Simulation summary

At the r²SCAN+D3(BJ) level, a neutral Pb vacancy in PbCdBr2I2 in C2/m (36-atom cell) shows a mean outward shift of the defect site's first shell of neighbours of -0.015 Å and a largest shift of a host atom of 0.212 Å.
At the r2SCAN level, neutral Zr_Si in PtSi2Zr2 in #71 (35-atom cell) shows a mean outward shift of the defect site's first shell of neighbours of 0.125 Å and a largest shift of a host atom of 0.151 Å.
According to r2SCAN, neutral Va_Se (next to 1 Ag, 2 Na and 3 Y) in AgNaSe4Y2 in #10 (32-atom cell) has a mean outward shift of the defect site's first shell of neighbours of -0.312 Å and a largest shift of a host atom of 2.211 Å.
According to r2SCAN, neutral Va_Ti (site 4 of 4) in N6Ti4VZr in #1 (36-atom cell) has a mean outward shift of the defect site's first shell of neighbours of 0.071 Å and a largest shift of a host atom of 0.203 Å.
At the r2SCAN level, neutral Ta_Mo (next to 8 Mo) in Mo3Ta in #123 (32-atom cell) shows a mean outward shift of the defect site's first shell of neighbours of 0.023 Å and a largest shift of a host atom of 0.023 Å.
According to r2SCAN, neutral Va_Sc (next to 3 As, 2 S and 1 Se) in As2SSc4Se in #10 (32-atom cell) has a mean outward shift of the defect site's first shell of neighbours of 0.022 Å and a largest shift of a host atom of 0.097 Å.
According to PBEsol, neutral Va_Pd in FNPd in #2 (36-atom cell) has a mean outward shift of the defect site's first shell of neighbours of 0.244 Å and a largest shift of a host atom of 0.792 Å.
According to r2SCAN, a neutral Na vacancy in NaTlO2 in P63/mmc (32-atom cell) has a mean outward shift of the defect site's first shell of neighbours of 0.114 Å and a largest shift of a host atom of 0.114 Å.
At the r2SCAN level, a neutral Ni vacancy (site 2 of 3) in Ni3Cu in I4/mmm (32-atom cell) shows a mean outward shift of the defect site's first shell of neighbours of -0.021 Å and a largest shift of a host atom of 0.056 Å.
According to HSE06, neutral Va_O (site 3 of 6) in CsH3O6P2 in #2 (24-atom cell) has a mean outward shift of the defect site's first shell of neighbours of -0.002 Å and a largest shift of a host atom of 0.385 Å.
At the r2SCAN level, neutral Zn_Cr in CrIr2Zn in #123 (32-atom cell) shows a mean outward shift of the defect site's first shell of neighbours of 0.035 Å and a largest shift of a host atom of 0.075 Å.
According to r2SCAN, neutral Va_N in Al2Ga2NP3 in #160 (32-atom cell) (remark: doubtful: a label or description may not fit the structure that was computed) has a mean outward shift of the defect site's first shell of neighbours of -0.310 Å.
According to r2SCAN, neutral Va_Pb (site 1 of 2) in O6Pb2SnTi in #146 (30-atom cell) has a mean outward shift of the defect site's first shell of neighbours of 0.125 Å and a largest shift of a host atom of 1.265 Å.
At the r2SCAN level, a neutral Cs-on-K antisite in Cs3KS2 in P-4m2 (24-atom cell) shows a mean outward shift of the defect site's first shell of neighbours of 0.087 Å and a largest shift of a host atom of 0.088 Å.
At the r2SCAN level, neutral Va_Ni in LaNNiSi in #129 (32-atom cell) shows a mean outward shift of the defect site's first shell of neighbours of -0.019 Å and a largest shift of a host atom of 0.067 Å.
According to r2SCAN, a neutral Ge vacancy (site 2 of 5) in Ge5Si7 in Pm (24-atom cell) has a mean outward shift of the defect site's first shell of neighbours of -0.555 Å and a largest shift of a host atom of 1.927 Å.
According to r2SCAN, neutral Va_Zr (site 1 of 2) in Pt4Sb4Zr3 in #121 (33-atom cell) has a mean outward shift of the defect site's first shell of neighbours of 0.001 Å and a largest shift of a host atom of 0.061 Å.
According to r2SCAN, neutral Ge_As in As2Fr2Ge in #15 (30-atom cell) has a mean outward shift of the defect site's first shell of neighbours of -0.009 Å and a largest shift of a host atom of 0.083 Å.
At the r²SCAN+D3(BJ) level, neutral Pt_Te (site 2 of 2) in Pt2Se3Te in #1 (36-atom cell) shows a mean outward shift of the defect site's first shell of neighbours of -0.100 Å and a largest shift of a host atom of 0.553 Å.
According to r2SCAN, neutral In_Rh in Cu2InRh in #119 (32-atom cell) has a mean outward shift of the defect site's first shell of neighbours of 0.055 Å and a largest shift of a host atom of 0.128 Å.
At the r2SCAN level, neutral Va_C in CSTi3 in #63 (30-atom cell) shows a mean outward shift of the defect site's first shell of neighbours of 0.037 Å and a largest shift of a host atom of 0.124 Å.
According to r2SCAN, neutral Va_O (site 2 of 2) in MgO4Zn3 in #63 (32-atom cell) has a mean outward shift of the defect site's first shell of neighbours of -0.140 Å and a largest shift of a host atom of 0.300 Å.
At the r2SCAN level, a neutral Hf-on-Ni antisite (site 2 of 3) in CaHf2Ni9 in R-3m (36-atom cell) shows a mean outward shift of the defect site's first shell of neighbours of 0.104 Å and a largest shift of a host atom of 0.236 Å.
At the r2SCAN level, a neutral Zn vacancy (next to 1 S and 3 Se) in Zn5SSe2Te2 in Cm (30-atom cell) shows a mean outward shift of the defect site's first shell of neighbours of -0.042 Å and a largest shift of a host atom of 0.105 Å.
At the r2SCAN level, neutral W_Mo (next to 4 Mo and 4 W) in Mo3W5 in #25 (32-atom cell) shows a mean outward shift of the defect site's first shell of neighbours of 0.002 Å and a largest shift of a host atom of 0.002 Å.
At the r2SCAN level, neutral Va_Ba (9-fold site) in AlAu2Ba6 in #69 (27-atom cell) shows a mean outward shift of the defect site's first shell of neighbours of -0.043 Å and a largest shift of a host atom of 1.170 Å.
According to r2SCAN, neutral Va_H in rocksalt potassium hydride (32-atom cell) has a mean outward shift of the defect site's first shell of neighbours of 0.091 Å and a largest shift of a host atom of 0.091 Å.
According to r²SCAN+rVV10, neutral Se_W (site 1 of 3) in MoSeTe7W3 in #156 (36-atom cell) has a mean outward shift of the defect site's first shell of neighbours of 0.152 Å and a largest shift of a host atom of 0.312 Å.
At the PBEsol level, neutral Sn_Pt in O4PtSn in #10 (24-atom cell) shows a mean outward shift of the defect site's first shell of neighbours of 0.040 Å and a largest shift of a host atom of 0.077 Å.
According to r2SCAN, neutral In_Ca in Al4Au3Ca2In in #115 (30-atom cell) has a mean outward shift of the defect site's first shell of neighbours of 0.007 Å and a largest shift of a host atom of 0.078 Å.
According to PBEsol, neutral Va_Ca (13-fold site) in Ca2Pd3Sn2 in #160 (28-atom cell) (remark: doubtful: the cell, or its vacuum, may be too small for this result) has a mean outward shift of the defect site's first shell of neighbours of -0.289 Å and a largest shift of a host atom of 1.049 Å.
According to PBEsol, a neutral Pt vacancy in CmPt2 in Fd-3m (24-atom cell) has a mean outward shift of the defect site's first shell of neighbours of -0.070 Å and a largest shift of a host atom of 0.074 Å.